Simulation summary

crystal  symmetry  system  functional  remark  result
BiSb5Se2Te7  -  ultrathin sheet  r2SCAN  -  hole effective mass (harmonic mean over directions) 0.442 m₀
ZrWO5  I4mm, tetragonal  lattice parameters set to TiWO5 values  PBE  doubtful  hole effective mass (harmonic mean over directions) 1.501 m₀
SrAl2TiO6  R32, rhombohedral  -  rev-vdW-DF2+U  -  hole effective mass (harmonic mean over directions) 1.439 m₀
PbZnSSe  P3m1  -  PBEsol  doubtful: the gap is so narrow that the bands may be inverted  hole effective mass (harmonic mean over directions) 0.191 m₀
SrPbTi2O6  Amm2, orthorhombic  -  PBE  -  hole effective mass (harmonic mean over directions) 0.642 m₀
Cu2AlGaO4  Imm2  -  LDA  doubtful  hole effective mass (harmonic mean over directions) 2.251 m₀
AlBN2  Amm2, orthorhombic  at 1 gigapascals  rVV10  -  hole effective mass (harmonic mean over directions) 1.718 m₀
GeSi13  R3m, rhombohedral  biaxially strained by -2% in the (0001) plane  optB88-vdW  -  hole effective mass (harmonic mean over directions) 0.241 m₀
In2Ga2AlN5  R3m, rhombohedral  +2% uniaxial deformation along [11-20]  LDA  doubtful  hole effective mass (harmonic mean over directions) 0.631 m₀
Bi2Sb2S3Te3  Cm  -  LDA  -  hole effective mass (harmonic mean over directions) 0.153 m₀
InAl3P2As2  Pmm2, orthorhombic  (010) biaxial strain, ε_∥ = +3%, ε_⊥ = 0  PBEsol  -  hole effective mass (harmonic mean over directions) 0.209 m₀; E_strain 21.28 meV per atom; average in-plane stress (tensile positive) 4.712 GPa
NaLaZr2O6  P4/mmm, tetragonal  -  PBE  doubtful  hole effective mass (harmonic mean over directions) 1.475 m₀
BaCuSF  P4/nmm, tetragonal  -  r2SCAN+D3(BJ)  -  hole effective mass (harmonic mean over directions) 1.053 m₀
HfSi7C8  P3m1, trigonal  -  PBE  doubtful  hole effective mass (harmonic mean over directions) 0.841 m₀
chalcopyrite AgAlTe2  -  biaxially strained by +0.75% in the (001) plane  PBE+D3(BJ)  -  hole effective mass (harmonic mean over directions) 0.287 m₀; E_strain 0.440 meV per atom; average in-plane stress (tensile positive) 0.309 GPa
monoclinic HfO2  P21/c  at 3 GPa  WC  doubtful  hole effective mass (harmonic mean over directions) 2.857 m₀
TaVO5  P21/m  -1% uniaxial strain along [100]  PBE  -  hole effective mass (harmonic mean over directions) 2.412 m₀
ordered Mo0.75W0.25S2  Imm2, orthorhombic  +0.5% uniaxial deformation along [100]  GFN1-xTB (tight binding)  doubtful: it relaxed to a cell whose proportions differ from the given one's by over 8%  hole effective mass (harmonic mean over directions) 0.931 m₀; E_strain 0.208 meV per atom; σ_uniaxial (tensile > 0) 0.750 GPa
rutile GeO2  P42/mnm  -  PBEsol  -  hole effective mass (harmonic mean over directions) 1.278 m₀
CsCuS2  Cmcm, orthorhombic  -  r2SCAN  -  hole effective mass (harmonic mean over directions) 2.369 m₀
Li4HfCO6  C2, monoclinic  -  r2SCAN  doubtful  hole effective mass (harmonic mean over directions) 2.320 m₀
alpha-Bi2SeO5  -  +0.5% uniaxial deformation along [001]  PBE+D3(BJ)  -  hole effective mass (harmonic mean over directions) 1.680 m₀; E_strain 0.084 meV per atom; σ_uniaxial (tensile > 0) 0.463 GPa
InAlSb2  R3m  -3% uniaxial strain along [0001], other dimensions held  PBEsol  -  hole effective mass (harmonic mean over directions) 0.069 m₀
Mg4SnSiO8  P3m1, trigonal  -  PBEsol  -  hole effective mass (harmonic mean over directions) 3.341 m₀; shear modulus (VRH average) 40.26 GPa; VRH Young's modulus 107.5 GPa; c11 149.9 GPa; c12 78.96 GPa